DFT results

r2SCAN+rVV10 run on H-terminated Ge(110) (one H per top Ge atom) with 2.2 H per nm² replaced by Cl, 1.36 nm² cell (remark: from a provisional projection) finished: ICOHP_avg,before of retained Ge–Ge back bonds for surface Ge that ends up bonded to 1 added Cl = -5.32 eV, post-modification mean ICOHP of surviving Ge-Ge back bonds at surface Ge bonded to 1 added Cl = -5.32 eV